crystal  space group  functional  modulus of rigidity [GPa]  Young modulus [GPa]
tetragonal Mn<sub>2</sub>Pt<sub>5</sub>Zn  P4/mmm  r2SCAN meta-GGA  79  211
orthorhombic AgCa<sub>2</sub>Pt<sub>2</sub>  Immm  r2SCAN meta-GGA  30  81
Sc2GaAs  Cmcm  r2SCAN meta-GGA  53  132
rhombohedral Co<sub>2</sub>FeSc  R-3m  r2SCAN meta-GGA  56  149
cubic AuPt<sub>6</sub>Sn  Fm-3m  r2SCAN meta-GGA  44.3  125
monoclinic As<sub>2</sub>MnS<sub>4</sub>  C2/m  r2SCAN+rVV10  13  33
triclinic Al<sub>2</sub>Ge<sub>4</sub>O<sub>12</sub>  P-1  r2SCAN+rVV10  39  95
cubic Co<sub>8</sub>N  Fm-3m  r2SCAN meta-GGA  100  261